{"compound": "full-Heusler TiFe₂Sn", "system": "under biaxial strain of -0.8% in the (001) plane", "method": "r2SCAN meta-GGA", "density [g/cm3]": 8.672, "average nearest-neighbor distance [Å]": 2.587, "d_min(Ti–first shell) [Å]": 2.587, "d_max from Ti to its first coordination shell [Å]": 2.587, "relative change in the (001) interplanar spacing [%]": 0.538}
{"compound": "KIn2CSb", "space_group": "P4mm", "system": "+3% biaxial strain in the (001) plane, other dimensions held", "method": "DFT (PBE)", "electronic density of states near the Fermi level (within about 0.2 eV) [states/eV per atom]": 0.370, "mean in-plane stress σ∥ (positive = tensile) [GPa]": 2.338}